Relaxed structures from a DFT study of the aqueous oxidation of the Si-Ge bond of Si(GeH3)2(OH)-GeH3 (a cluster model of SiGe) by H2O2 with HF; 3 further explicit waters, its parts already together, multistep oxidation

They can include metastable forms and fragments. Learned potentials proposed many of the starting structures.

The reactants' complex (1 F, 3 Ge, 19 H, 6 O and 1 Si atoms, singlet), relaxed in B3LYP-D4 in a continuum of water:
30
pbc="F F F"
O -0.612 0.106 -0.713
Si -1.664 0.007 0.586
Ge -1.672 2.175 1.598
Ge -0.934 -1.657 2.151
Ge -3.875 -0.548 -0.164
O 1.97 1.851 0.284
O 1.224 1.97 -0.938
F 0.159 -1.998 -1.913
O 2.475 -1.625 -1.643
O 2.946 0.72 -2.741
O 2.738 -0.77 0.822
H -0.352 -0.738 -1.198
H -2.621 2.189 2.814
H -2.142 3.254 0.601
H -0.262 2.571 2.095
H -1.93 -1.762 3.324
H -0.834 -3.045 1.481
H 0.455 -1.32 2.742
H -4.406 0.501 -1.165
H -4.847 -0.606 1.033
H -3.898 -1.925 -0.864
H 2.422 0.155 0.706
H 0.53 1.244 -0.859
H 1.409 2.311 0.939
H 2.683 -0.774 -2.144
H 1.372 -1.827 -1.788
H 2.341 1.258 -2.178
H 2.62 0.832 -3.647
H 2.591 -1.377 -0.669
H 2.113 -1.171 1.448

The products' complex (1 F, 3 Ge, 19 H, 6 O and 1 Si atoms, singlet), relaxed in B3LYP-D4 in a continuum of water:
30
pbc="F F F"
O -1.655 0.016 0.177
Si -0.657 1.301 -0.132
Ge -0.396 2.654 1.829
Ge -1.676 2.464 -1.962
Ge 1.613 0.107 -2.068
O -1.345 -2.155 -1.51
O 0.863 0.787 -0.535
F -1.361 -1.151 2.424
O 2.352 -0.035 1.626
O 0.785 -2.087 2.105
O 0.647 -3.402 -0.147
H -1.514 -1.362 -0.947
H 0.354 1.902 2.95
H 0.409 3.929 1.498
H -1.767 3.096 2.386
H -0.677 3.429 -2.637
H -2.874 3.3 -1.464
H -2.198 1.489 -3.04
H 0.467 -0.063 -3.075
H 2.644 1.154 -2.505
H 2.247 -1.219 -1.638
H -1.017 -1.794 -2.349
H 1.875 0.339 0.846
H -1.577 -0.439 1.073
H 2.23 0.626 2.327
H 1.421 -1.316 1.951
H -0.236 -1.648 2.274
H 0.748 -2.615 1.24
H -0.078 -2.984 -0.682
H 0.373 -4.323 -0.015

The reactants' complex (1 F, 3 Ge, 19 H, 6 O and 1 Si atoms, singlet), relaxed in B3LYP-D4 in a continuum of water:
30
pbc="F F F"
O -0.882 0.43 -0.778
Si -1.821 0.217 0.599
Ge -2.031 2.375 1.608
Ge -0.768 -1.331 2.099
Ge -3.985 -0.622 -0.008
O 1.839 1.692 0.524
O 1.334 1.908 -0.807
F -0.169 -1.737 -2.058
O 2.178 -1.642 -1.89
O 2.798 0.762 -2.842
O 2.8 -0.885 0.636
H -0.649 -0.386 -1.295
H -2.973 2.279 2.825
H -2.631 3.391 0.612
H -0.67 2.915 2.09
H -1.717 -1.682 3.264
H -0.405 -2.64 1.364
H 0.531 -0.754 2.702
H -4.704 0.341 -0.978
H -4.867 -0.786 1.248
H -3.877 -1.999 -0.699
H 3.745 -0.96 0.845
H 0.473 1.399 -0.809
H 2.219 0.777 0.493
H 2.463 -0.789 -2.334
H 0.936 -1.706 -1.982
H 3.739 0.983 -2.769
H 2.356 1.25 -2.105
H 2.401 -1.491 -0.935
H 2.339 -1.31 1.379

The products' complex (1 F, 3 Ge, 19 H, 6 O and 1 Si atoms, singlet), relaxed in B3LYP-D4 in a continuum of water:
30
pbc="F F F"
O 0.398 0.42 1.324
Si 1.246 0.025 -0.04
Ge 2.767 -1.76 0.461
Ge 2.296 2.05 -0.768
Ge 0.35 -0.814 -2.988
O -0.428 -1.622 2.798
O 0.168 -0.493 -1.186
F -2.654 -2.189 1.402
O -3.282 1.698 0.009
O -2.446 -0.788 -0.494
O -1.08 2.73 1.232
H 0.076 -0.326 1.912
H 2.011 -2.955 1.086
H 3.851 -1.31 1.464
H 3.483 -2.267 -0.809
H 2.957 1.861 -2.15
H 3.39 2.499 0.223
H 1.261 3.192 -0.888
H 0.168 0.544 -3.677
H -0.774 -1.808 -3.293
H 1.755 -1.398 -3.183
H 0.213 -2.336 2.65
H -2.781 0.133 -0.293
H -1.248 -1.914 2.335
H -4.017 1.737 0.641
H -2.517 2.131 0.47
H -2.561 -1.546 0.544
H -1.488 -0.682 -0.724
H -0.54 1.909 1.328
H -0.574 3.28 0.613

An intermediate (1 F, 3 Ge, 19 H, 6 O and 1 Si atoms, singlet), relaxed in B3LYP-D4 in a continuum of water:
30
pbc="F F F"
O 1.557 0.378 0.756
Si 0.131 -0.198 -0.829
Ge -1.209 -1.213 0.882
Ge 2.018 -1.402 -1.693
Ge -0.023 2.14 -1.333
O -0.886 -0.761 -2.244
O -2.198 -0.134 -2.245
F -1.37 -3.128 -2.742
O -2.213 2.181 1.991
O 2.185 -1.81 2.254
O 0.516 2.24 2.378
H -0.465 2.237 2.252
H -0.879 -0.71 2.301
H -2.716 -0.985 0.636
H -0.975 -2.742 0.865
H 3.179 -0.424 -1.973
H 2.524 -2.447 -0.675
H 1.693 -2.143 -3.006
H -1.262 2.811 -0.704
H 1.22 2.919 -0.856
H -0.142 2.317 -2.864
H 1.804 -0.391 1.331
H -2.165 0.384 -3.069
H -1.161 -2.183 -2.532
H -2.573 1.343 2.321
H -2.312 2.124 1.026
H 1.374 -2.1 2.702
H 2.355 -2.501 1.593
H 0.802 3.125 2.105
H 1.19 1.073 1.372
